Formula  Case  Theory  Remark  Infrared band strength per cell for out-of-plane polarisation [km/mol]
hydroxylated α-cristobalite SiO<sub>2</sub>(101) (single silanols, 4.9 OH/nm²)  band of the Si-O stretch of OH bonded to Si (mixed with the motion of the slab's own bonds; the lower in wavenumber of 2 such; one mode per cell) at the reacting site after the step O-SiMe3* + ZrCl4 → O-ZrCl3* + SiMe3Cl (earlier: SiMe3(NMe2) binds at O-H and loses NMe2 as HNMe2), 1.6 nm² cell  rev-vdW-DF2  not checked against measurements; the product may have lower forms  38